Calculated properties

Ti2C [P-3m1] was studied in PBEsol+D3(BJ)-ATM, where its cell volume per atom equals 12.5 Å³ per atom.